We ran r²SCAN on lithium thioantimonate(III) (Li3SbS3) (R3m, No. 160) (remark: without LO-TO splitting) and found that its ω_max(Γ) is 356 cm^-1.
We ran r²SCAN on ClFHTl (Ima2, No. 46) (remark: without LO-TO splitting) and found that its ω_max(Γ) is 2864 cm^-1.
When HoKO6Ti2 (Cmmm, No. 65) is calculated with r²SCAN (remark: without LO-TO splitting), the ω_max(Γ) is 840 cm^-1.
We ran r²SCAN on ordered TlI1.5Br0.5 (I4mm, No. 107) (remark: without LO-TO splitting) and found that its ω_max(Γ) is 167 cm^-1.